Computed values

Al6Re in No. 63, Re excess of 0.2 at.%; r²SCAN + transition-state theory with r²SCAN vibrations (remark: this method missed its lab check on diffusion in compounds; a lower path may exist); activation energy for net-transport (not tracer) diffusion of Re along the b axis at 300 °C 2.52 eV; lg D of Re parallel to b at 100 °C, mass-transport diffusivity rather than tracer diffusivity, D in cm² s⁻¹ -36.4; lg D of Re parallel to b at 300 °C, mass-transport diffusivity rather than tracer diffusivity, D in cm² s⁻¹ -24.5; lg D of Re parallel to b at 400 °C, mass-transport diffusivity rather than tracer diffusivity, D in cm² s⁻¹ -21.2; pre-exponential D_0 for net mass transport of Re along [010], non-tracer 0.004 cm²/s; activation volume for net-transport (non-tracer) diffusion of Re along the b axis -0.22 atomic volumes